DFT results

scalar-relativistic r2SCAN predicts that a single gas-phase pair of neutral Ar and Os atoms (lowest-lying state found, rV(r)/(Z_1Z_2) in atomic units) (remark: not checked against measurements) has a screening function φ(0.3 Å) of 0.120, a screening function φ(0.35 Å) of 0.0941, a screening function φ(0.4 Å) of 0.0742, a screening function φ(0.45 Å) of 0.0588, a screening function φ(0.5 Å) of 0.0470 and a screening function φ(0.6 Å) of 0.0313. scalar-relativistic r2SCAN gives an isolated pair of neutral B and V atoms (lowest electronic state found, the interaction energy over the bare nuclei's repulsion) (remark: not checked against measurements; r2SCAN's free V atom has a configuration that isn't the lowest in CCSD(T)) a screening function φ(1.2 Å) of 0.00355, a screening function φ(1.3 Å) of 0.00164, a screening function φ(1.4 Å) of 0.000268, a screening function φ(1.5 Å) of -0.000668 and a screening function φ(1.6 Å) of -0.00125. scalar-relativistic r2SCAN gives a single gas-phase pair of neutral Ar and Nb atoms (lowest-lying state found, rV(r)/(Z_1Z_2) in atomic units) (remark: not checked against measurements) a screening function φ(1.2 Å) of 0.00652, a screening function φ(1.3 Å) of 0.00483, a screening function φ(1.4 Å) of 0.00357, a screening function φ(1.5 Å) of 0.00262, a screening function φ(1.6 Å) of 0.00190 and a screening function φ(1.8 Å) of 0.000942. scalar-relativistic r2SCAN predicts that a single gas-phase pair of neutral F and Ta atoms (lowest-lying state found, rV(r)/(Z_1Z_2) in atomic units) (remark: not checked against measurements; lacks spin-orbit coupling, which matters here) has a screening function φ(0.8 Å) of 0.0137, a screening function φ(0.9 Å) of 0.00891, a screening function φ(1 Å) of 0.00570, a screening function φ(1.1 Å) of 0.00348, a screening function φ(1.2 Å) of 0.00189 and a screening function φ(1.3 Å) of 0.000761. scalar-relativistic r2SCAN predicts that a single gas-phase pair of neutral Co and Zr atoms (lowest-lying state found, rV(r)/(Z_1Z_2) in atomic units) (remark: not checked against measurements; r2SCAN's free Co atom has a configuration that isn't the lowest in CCSD(T); r2SCAN's free Zr atom has a configuration that isn't the lowest in CCSD(T)) has a screening function φ(0.9 Å) of 0.00959, a screening function φ(1 Å) of 0.00619, a screening function φ(1.1 Å) of 0.00395, a screening function φ(1.2 Å) of 0.00243, a screening function φ(1.3 Å) of 0.00140 and a screening function φ(1.4 Å) of 0.000707. scalar-relativistic r2SCAN predicts that a single gas-phase pair of neutral Rb and Tl atoms (lowest-lying state found, rV(r)/(Z_1Z_2) in atomic units) (remark: not checked against measurements; lacks spin-orbit coupling, which matters here) has a screening function φ(1.8 Å) of 0.000562, a screening function φ(2 Å) of 0.000316, a screening function φ(2.2 Å) of 0.000170, a screening function φ(2.4 Å) of 8.36e-05, a screening function φ(2.6 Å) of 3.29e-05 and a screening function φ(2.8 Å) of 5.18e-06. scalar-relativistic r2SCAN gives a single gas-phase pair of neutral F and Na atoms (lowest-lying state found, rV(r)/(Z_1Z_2) in atomic units) (remark: not checked against measurements) a screening function φ(1.4 Å) of -0.000564 and a screening function φ(1.5 Å) of -0.00271. scalar-relativistic r2SCAN gives a homonuclear pair of neutral oxygen atoms in isolation (lowest-lying state found, rV(r)/(Z_1Z_2) in atomic units) (remark: not checked against measurements) a screening function φ(0.07 Å) of 0.639, a screening function φ(0.1 Å) of 0.545, a screening function φ(0.125 Å) of 0.478, a screening function φ(0.15 Å) of 0.420, a screening function φ(0.2 Å) of 0.331 and a screening function φ(0.25 Å) of 0.270. scalar-relativistic r2SCAN gives a single gas-phase pair of neutral Na and Hf atoms (lowest-lying state found, rV(r)/(Z_1Z_2) in atomic units) (remark: not checked against measurements) a screening function φ(0.6 Å) of 0.0329, a screening function φ(0.7 Å) of 0.0220 and a screening function φ(0.8 Å) of 0.0152. scalar-relativistic r2SCAN predicts that an isolated pair of neutral N and Mn atoms (lowest electronic state found, the interaction energy over the bare nuclei's repulsion) (remark: not checked against measurements) has a screening function φ(0.125 Å) of 0.431, a screening function φ(0.15 Å) of 0.377, a screening function φ(0.2 Å) of 0.288, a screening function φ(0.25 Å) of 0.222, a screening function φ(0.3 Å) of 0.175 and a screening function φ(0.35 Å) of 0.142. scalar-relativistic r2SCAN predicts that a single gas-phase pair of neutral S and Cu atoms (lowest-lying state found, rV(r)/(Z_1Z_2) in atomic units) (remark: not checked against measurements) has a screening function φ(0.5 Å) of 0.0667, a screening function φ(0.6 Å) of 0.0453, a screening function φ(0.7 Å) of 0.0291, a screening function φ(0.8 Å) of 0.0188, a screening function φ(0.9 Å) of 0.0124 and a screening function φ(1 Å) of 0.00846. scalar-relativistic r2SCAN gives a single gas-phase pair of neutral F and Tl atoms (lowest-lying state found, rV(r)/(Z_1Z_2) in atomic units) (remark: not checked against measurements) a screening function φ(0.25 Å) of 0.168, a screening function φ(0.3 Å) of 0.130, a screening function φ(0.35 Å) of 0.102, a screening function φ(0.4 Å) of 0.0818, a screening function φ(0.45 Å) of 0.0663 and a screening function φ(0.5 Å) of 0.0539.